{"compound": "AgAu7Zn2", "space_group": "I4/mmm", "method": "DFT (r2SCAN)", "interband ε2 (0.5 eV)": 101, "interband ε2 (0.75 eV)": 60, "interband ε2 (1 eV)": 33, "interband ε2 (1.25 eV)": 21, "interband ε2 (1.5 eV)": 17, "interband ε2 (2 eV)": 6.9}
{"compound": "tetragonal Zn₅AuPd", "space_group": "P4/mmm", "method": "DFT (r2SCAN)", "interband ε2 (0.5 eV)": 87, "interband ε2 (0.75 eV)": 56, "interband ε2 (1 eV)": 31, "interband ε2 (1.25 eV)": 22, "interband ε2 (1.5 eV)": 13, "interband ε2 (2 eV)": 11}
{"compound": "orthorhombic Al₅Pd₆Sc", "space_group": "Cmmm", "method": "DFT (r2SCAN)", "interband ε2 (3 eV)": 8.8, "interband ε2 (5 eV)": 7.6}
{"compound": "monoclinic Ga₃Ru₂Ca₂", "space_group": "C2/m", "method": "DFT (r2SCAN)", "interband ε2 (0.5 eV)": 47, "interband ε2 (0.75 eV)": 24, "interband ε2 (1 eV)": 26, "interband ε2 (1.25 eV)": 24, "interband ε2 (1.5 eV)": 22, "interband ε2 (2 eV)": 15}